First-principles data

hcp Ru(11-20) with one adsorbed F atom per cell, 80 Å² surface cell | LAK + Boltzmann transport (remark: the same calculation in r2SCAN missed its lab check) | diffuse scattering fraction 1 - p (0 for specular scattering): 0.730 | excess resistivity × film thickness per surface, thick-film limit, mean over current directions: 5.61 μΩ cm nm | thickness-normalised excess resistivity Δρ·d for one surface of a thick film, current in the [0001] direction: 2.90 μΩ cm nm | thickness-normalised excess resistivity Δρ·d for one surface of a thick film, current in the [11̄00] direction: 8.31 μΩ cm nm | per-defect diffuse scattering cross section: 6.8 Å² | Δ(ρt)/n_d with n_d in nm⁻² (clean surface as reference): 0.52 μΩ cm nm
O/bcc-W(110) (7.9 atoms nm⁻², randomly deposited, then annealed), averaged over 2 independent structures, in-plane cell area 114 Å² | PBEsol + spin-orbit coupling + Boltzmann transport (remark: the same calculation in r2SCAN missed its lab check) | diffuse scattering fraction 1 - p (0 for specular scattering): 0.624 | excess resistivity × film thickness per surface, thick-film limit, mean over current directions: 9.84 μΩ cm nm | thickness-normalised excess resistivity Δρ·d for one surface of a thick film, current in the [001] direction: 11.83 μΩ cm nm | thickness-normalised excess resistivity Δρ·d for one surface of a thick film, current in the [11̄0] direction: 7.84 μΩ cm nm
RuAl (110) face, CsCl-type, carrying 8.0 deposited nitrogen atoms per square nanometre, put down at random and annealed, averaged over 2 independent structures, in-plane cell area 101 Å² | LAK + Boltzmann transport (remark: the same calculation in r2SCAN missed its lab check on pure metals) | diffuse scattering fraction 1 - p (0 for specular scattering): 0.753 | excess resistivity × film thickness per surface, thick-film limit, mean over current directions: 8.24 μΩ cm nm | thickness-normalised excess resistivity Δρ·d for one surface of a thick film, current in the [001] direction: 4.25 μΩ cm nm | thickness-normalised excess resistivity Δρ·d for one surface of a thick film, current in the [11̄0] direction: 12.25 μΩ cm nm
body-centred cubic molybdenum (110) surface carrying one chlorine adatom per surface cell, 112 Å² surface supercell | LAK + Boltzmann transport (remark: the same calculation in r2SCAN missed its lab check) | diffuse scattering fraction 1 - p (0 for specular scattering): 0.279 | excess resistivity × film thickness per surface, thick-film limit, mean over current directions: 3.03 μΩ cm nm | thickness-normalised excess resistivity Δρ·d for one surface of a thick film, current in the [001] direction: 3.51 μΩ cm nm | thickness-normalised excess resistivity Δρ·d for one surface of a thick film, current in the [11̄0] direction: 2.56 μΩ cm nm | per-defect diffuse scattering cross section: 20.8 Å² | Δ(ρt)/n_d with n_d in nm⁻² (clean surface as reference): 2.27 μΩ cm nm